Computed values

With r2SCAN+rVV10, we obtain for Ca5GeSb2 in Pnma an average Bader volume per Ca atom of 16.2 Å3, an average Bader volume per Ge atom of 49.8 Å3 and an average Bader volume per Sb atom of 54.4 Å3.

With r2SCAN meta-GGA, we obtain for Li2BaPa2O7 in I4/mmm an average Bader volume per Li atom of 3.7 Å3, an average Bader volume per Ba atom of 23.1 Å3, an average Bader volume per Pa atom of 15.8 Å3 and an average Bader volume per O atom of 16.8 Å3.

With r2SCAN meta-GGA, we obtain for Hf2Rh3Al in P-3m1 an average Bader volume per Hf atom of 12.8 Å3, an average Bader volume per Rh atom of 21.1 Å3 and an average Bader volume per Al atom of 7.4 Å3.

Calculations on KOCN in R3m with r2SCAN meta-GGA yield an average Bader volume per K atom of 20.9 Å3, an average Bader volume per C atom of 7.4 Å3, an average Bader volume per O atom of 20.3 Å3 and an average Bader volume per N atom of 24.5 Å3.

With r2SCAN meta-GGA, we obtain for Ba2Ag4ZnIn3 in P-4m2 an average Bader volume per Ba atom of 28.5 Å3, an average Bader volume per Ag atom of 26.4 Å3, an average Bader volume per Zn atom of 21.1 Å3 and an average Bader volume per In atom of 26.4 Å3.

With r2SCAN+rVV10, we obtain for C12H13NO2 in P21 an average Bader volume per C atom of 9.5 Å3, an average Bader volume per H atom of 6.6 Å3, an average Bader volume per O atom of 16.7 Å3 and an average Bader volume per N atom of 11.4 Å3.

With r2SCAN meta-GGA, we obtain for CaAuInGa in C2/m an average Bader volume per Ca atom of 14.1 Å3, an average Bader volume per Au atom of 27.4 Å3, an average Bader volume per In atom of 25.6 Å3 and an average Bader volume per Ga atom of 19.3 Å3.

With r2SCAN meta-GGA, we obtain for BaLaGaO4 in P212121 an average Bader volume per Ba atom of 23.3 Å3, an average Bader volume per La atom of 17.9 Å3, an average Bader volume per Ga atom of 8.5 Å3 and an average Bader volume per O atom of 14.4 Å3.

Calculations on CaAl2Si2O8 in P21 with r2SCAN meta-GGA yield an average Bader volume per Ca atom of 12.8 Å3, an average Bader volume per Al atom of 3.5 Å3, an average Bader volume per Si atom of 2.8 Å3 and an average Bader volume per O atom of 18.2 Å3.

Calculations on CeZnSn in P63/mmc with r2SCAN meta-GGA yield an average Bader volume per Ce atom of 23.4 Å3, an average Bader volume per Zn atom of 19.5 Å3 and an average Bader volume per Sn atom of 33.6 Å3.

With r2SCAN meta-GGA, we obtain for Fe2NbIn in P4/mmm an average Bader volume per Nb atom of 15.6 Å3, an average Bader volume per Fe atom of 14.1 Å3 and an average Bader volume per In atom of 17.6 Å3.

With r2SCAN meta-GGA, we obtain for Nd3Ru2Ge2 in Pbcm an average Bader volume per Nd atom of 21.0 Å3, an average Bader volume per Ru atom of 22.7 Å3 and an average Bader volume per Ge atom of 23.4 Å3.